r2SCAN ΔSCF on r2SCAN+rVV10 geometries run on bare TiN(100), surface Ti atom (bonded to 5 N, and to C of the adsorbate; 0.1 Å below the adsorbate-free surface's top heavy atom; one of 2 alike) beside intact adsorbed AlMe3, coverage 0.86 per nm² (remark: its lab check passed, but had no case like this; its calibration, in a metal, may not carry over) finished: Ti 2p3/2 core-electron binding energy (CEBE) from EF on a scale anchored to one measured line = 454.80 eV
RPBE ΔSCF on r2SCAN+rVV10 geometries run on clean C54-TiSi₂(001) slab, surface Ti atom (bonded to 8 Si, and to Cl and Ta of the adsorbate; level with the adsorbate-free surface's top heavy atom; one of 2 alike) beside intact adsorbed TaCl5, coverage 0.64 per nm² (remark: its lab check passed, but had no case like this; the thin slab distorts; the surface is metastable, as it has a lower form; its calibration, in a metal, may not carry over; at best metastable, as a reacted form is lower) finished: Ti 2p3/2 core-electron binding energy (CEBE) from EF on a scale anchored to one measured line = 453.96 eV